Calculated properties

La2NiGa8 in No. 65, silicon replacing gallium (Si_Ga) (site 2 of 3), 1 out of 24
functional: DFT-PBEsol
energy of substitution: 0.28 eV

MgSc5 in No. 187, lutetium replacing scandium (Lu_Sc) (site 1 of 3), 1 out of 20
functional: BEEF-vdW
remark: doubtful: it includes the strain energy of another functional's geometry
energy of substitution: 0.08 eV

Cd3S2Te in No. 43, selenium replacing sulfur (Se_S) (site 3 of 3), 1 out of 8
functional: DFT-PBEsol
energy of substitution: 0.13 eV

Ba3Cr2S6 in No. 167, cesium replacing barium (Cs_Ba), 1 out of 12
functional: hybrid DFT (HSE06)
remark: not the ground state; doubtful: it includes the strain energy of another functional's geometry
energy of substitution: 3.72 eV

BaLaO in No. 129, gadolinium replacing lanthanum (Gd_La), 1 out of 8
functional: DFT (r2SCAN)
remark: doubtful: the cell isn't fully relaxed
energy of substitution: -1.01 eV

Y2Cu7Al in No. 115, silver replacing copper (Ag_Cu) (site 2 of 5), 1 out of 28
functional: GAM
energy of substitution: 0.04 eV

Cu2B2SSe3 in No. 5, tellurium replacing sulfur (Te_S), 1 out of 4
functional: mBEEF
remark: doubtful: it includes the strain energy of another functional's geometry
energy of substitution: 1.28 eV

A-type Y2O3 in P-3m1, Gd substituting for Y, 1 in 18
functional: DFT-PBEsol
energy of substitution: 0.23 eV

AgCuFe2O4 in No. 187, cadmium replacing silver (Cd_Ag), 1 out of 4
functional: DFT-PBEsol
remark: doubtful: it relaxed to a cell whose proportions differ from the given one's by over 8%
energy of substitution: -0.48 eV

RbCl2 in I4/mmm, S substituting for Cl (6-fold site), 1 in 20
functional: DFT-PBEsol
energy of substitution: 2.49 eV

CaLa3Pt8 in No. 8, potassium replacing lanthanum (K_La) (next to 1 Ca, 3 La and 12 Pt), 1 out of 9
functional: hybrid DFT (HSE06)
energy of substitution: 2.49 eV

Ca3Al2Si2 in C2/m, In substituting for Al, 1 in 10
functional: PET-OMat-S (machine-learned potential)
energy of substitution: 0.24 eV

Y2Co4GaGe3 in C222, Sn substituting for Ge (4-fold site), 1 in 9
functional: GAM
remark: doubtful: it includes the strain energy of another functional's geometry
energy of substitution: 0.57 eV

In6AlPSb6 in No. 1, cadmium replacing indium (Cd_In) (site 3 of 3), 1 out of 12
functional: PET-OMat-S (machine-learned potential)
energy of substitution: 0.39 eV

SrPd3Si in No. 12, platinum replacing palladium (Pt_Pd) (12-fold site), 1 out of 18
functional: rev-vdW-DF2
remark: doubtful: it includes the strain energy of another functional's geometry
energy of substitution: -0.27 eV

Zr3SSe3Te2 in No. 156, antimony replacing tellurium (Sb_Te) (site 1 of 2), 1 out of 8
functional: MS-PBEl
remark: doubtful: it includes the strain energy of another functional's geometry
energy of substitution: 1.41 eV

TiNb2Ga4 in No. 139, tungsten replacing titanium (W_Ti), 1 out of 4
functional: PET-OMat-S (machine-learned potential)
energy of substitution: 2.42 eV

chalcopyrite CuBSe2 in No. 122, sulfur replacing selenium (S_Se), 1 out of 16
functional: r2SCAN+rVV10
energy of substitution: -0.58 eV

Hf3Ti3C2N4 in No. 156, zirconium replacing hafnium (Zr_Hf) (site 3 of 3), 1 out of 12
functional: DFT (r2SCAN)
energy of substitution: 0.17 eV

Ba2ZnO3 in C2/c, Pd substituting for Zn, 1 in 4
functional: DFT (r2SCAN)
energy of substitution: 3.18 eV

Sc2NO in No. 166, zirconium replacing scandium (Zr_Sc), 1 out of 26
functional: DFT-PBEsol
energy of substitution: 0.79 eV

cubic Laves phase NbCo2, ruthenium replacing cobalt (Ru_Co), 1 out of 16
functional: SevenNet-l3i5 (machine-learned potential)
energy of substitution: 0.07 eV

Nb2GaC MAX phase, silicon replacing carbon (Si_C), 1 out of 8
functional: DFT (LDA)
remark: doubtful: it includes the strain energy of another functional's geometry
energy of substitution: 3.26 eV

LiFeAs2O7 in No. 5, silicon replacing arsenic (Si_As), 1 out of 6
functional: mBEEF
remark: doubtful: it includes the strain energy of another functional's geometry
energy of substitution: -3.09 eV

3R β-CuCNS, antimony replacing carbon (Sb_C), 1 out of 8
functional: hybrid DFT (HSE06)
energy of substitution: 2.79 eV

NbW3 in No. 131, tin replacing niobium (Sn_Nb), 1 out of 8
functional: hybrid DFT (HSE06)
energy of substitution: 1.29 eV

L10 AuCu, lithium replacing gold (Li_Au), 1 out of 16
functional: DFT (r2SCAN)
energy of substitution: -0.44 eV

AgAlSe2O8 in No. 12, germanium replacing aluminum (Ge_Al), 1 out of 4
functional: DFT (LDA)
remark: doubtful: it includes the strain energy of another functional's geometry
energy of substitution: 5.18 eV

D019 WIr3, aluminum replacing tungsten (Al_W), 1 out of 6
functional: vdW-DF
remark: doubtful: it includes the strain energy of another functional's geometry
energy of substitution: -1.08 eV

Ti3Zn3N in No. 227, indium replacing zinc (In_Zn) (6-fold site), 1 out of 12
functional: DFT-PBEsol
energy of substitution: 0.55 eV

stannite Cu2ZnSiS4 in I-42m, Sb substituting for S, 1 in 16
functional: DFT-PBEsol
energy of substitution: 2.39 eV

Sr3In11 in No. 12, lanthanum replacing strontium (La_Sr) (12-fold site), 1 out of 6
functional: DFT (r2SCAN)
remark: doubtful: it includes the strain energy of another functional's geometry
energy of substitution: -0.19 eV